{"formula": "single Mo adatom on Ru(0001) with 0.25 ML Cu substituted into the top layer", "xc": "DFT-PBEsol", "remark": "the same calculation in r2SCAN+rVV10 missed its lab check on metal adatoms; the added element's arrangement is assumed", "adatom adsorption energy E_ads (gas-phase atom as zero, negative if bound) [eV]": -6.262}
{"formula": "removal of one neutral hydrogen atom from a free, rearranged FeH2(CO)2⁺ ion to leave FeH(CO)2⁺", "xc": "ωB97M-V//ωB97X-D3(BJ)", "remark": "not checked against measurements; a ground state's spin is unsure; a structure keeps a stray imaginary mode", "dissociation energy (T = 0 K) [eV]": 3.24}
{"formula": "BH2N(CH3)2 on the (111) surface of molybdenum", "xc": "rev-vdW-DF2", "shortest B-Mo distance (adsorbate B, surface Mo) [Å]": 2.46, "shortest H-Mo distance (adsorbate H, surface Mo) [Å]": 1.92, "shortest N-Mo distance (adsorbate N, surface Mo) [Å]": 2.24, "intramolecular B–H bond length of the adsorbed species [Å]": 1.32, "intramolecular B–N bond length of the adsorbed species [Å]": 1.58, "intramolecular N–C bond length of the adsorbed species [Å]": 1.48}
{"formula": "amorphous Si4O5N2 network", "case": "one HCl molecule, most stable site in a single supercell, center 3.09 Å from the nearest unperturbed host atom, shortest guest–host distance d(H–O) = 1.89 Å", "xc": "rev-vdW-DF2 on r²SCAN+rVV10 geometries", "remark": "not checked against measurements; a learned potential made the glass; for the intact gas, which may also react with the glass", "insertion energy (from the gas phase, negative when bound) [eV]": -0.44}
{"formula": "amorphous In-Ga-Zn oxide (In:Ga:Zn = 2:2:1)", "case": "In atom (bonded to 5 O; 3.29 Å from the defect) at interstitial H (charge +1; as a hydroxyl; nearest metals Zn at 2.5 Å, Zn at 2.7 Å, Ga at 2.8 Å, In at 2.8 Å and In at 2.9 Å)", "xc": "DFT-r2SCAN", "remark": "not checked against measurements; a learned potential made the glass; without the cell's charged background, about 0.2 eV higher per unit of positive charge; with the core hole its sign may differ", "In 1s binding energy shift without final-state effects, relative to the In average in the defect-free film [eV]": 0.22, "initial-state In 1s core-level shift (CLS) from the same atom's binding energy in the pristine structure [eV]": 0.12}
{"formula": "gas-phase reaction [Mg(SMe)2]2 → 2 Mg(SMe)2", "xc": "CCSD(T)//PBE0-D3(BJ)", "remark": "not checked against measurements", "reaction enthalpy for dissociation at 298 K [kJ mol⁻¹]": 215.4}
{"formula": "dried a-SiO2 slab with a free OH coverage of 1.4 nm⁻² and strained Si exposed at the surface", "case": "surface Si atom (bonded to 3 O, and to O of the adsorbate; 0.9 Å below the adsorbate-free surface's top heavy atom) beside reacted H2O (split into OH (on Si) and H (on O)), 0.69 nm⁻² coverage", "xc": "r²SCAN ΔSCF on r²SCAN+rVV10 geometries", "remark": "its lab check passed, but had no case like this; one small patch, and a learned potential made the glass; the surface is metastable, as it has a lower form; other products may be lower", "Si 2p3/2 binding energy (referenced to the vacuum level of the adsorbate-free surface, calibrated to one measured line) [eV]": 109.00, "Si 2p3/2 BE shift from the substrate signal [eV]": 0.19, "Si 2p3/2 initial-state shift vs. the substrate line [eV]": 0.00, "final-state (screening) contribution to the Si 2p3/2 binding energy shift from the substrate line [eV]": 0.19}
{"formula": "polar orthorhombic (Pca21) HfO2 with Ti on 6.25% of the cation sites", "case": "(001) film at 0% biaxial strain, one quasi-random Hf30Ti2O64 cell", "xc": "DFT-PBEsol", "remark": "not checked against measurements", "a-axis length [Å]": 5.219, "b-axis lattice parameter [Å]": 4.999, "unit-cell parameter c [Å]": 5.028}
{"formula": "reaction W((CH3)3CN)2(N(CH3)2)2* + O* → W((CH3)3CN)2(CH3NCH2)(N(CH3)2)* + OH* on W(110)", "xc": "RPBE//rev-vdW-DF2", "remark": "this method puts whole depositions too far uphill", "ΔE of reaction with adsorbates at infinite separation [eV]": 0.26}
{"formula": "HfN", "sg": "Fm-3m", "case": "Pt migration by the vacancy mechanism, on N's site, paired with a vacancy of N", "xc": "RPBE on r²SCAN geometries", "remark": "not checked against measurements", "solute–vacancy binding energy (positive = attractive) [eV]": 0.05}
{"formula": "gaseous GeCl2Br", "case": "name: bromodichlorogermyl radical", "xc": "B2GP-PLYP-D3(BJ)//ωB97X-D3(BJ)", "remark": "not checked against measurements", "vertical ionization energy [eV]": 9.37, "adiabatic ionization energy (AIE) [eV]": 8.32, "vertical electron affinity [eV]": 2.90, "adiabatic electron affinity E_ea [eV]": 3.80, "vertical detachment energy of the anion [eV]": 4.40}
{"formula": "gaseous GeEtCl2", "case": "name: dichloro(ethyl)germanium", "xc": "ωB97M-V without VV10//ωB97X-D3(BJ)", "remark": "not checked against measurements", "mean static electronic polarisability [Å^3]": 12.9}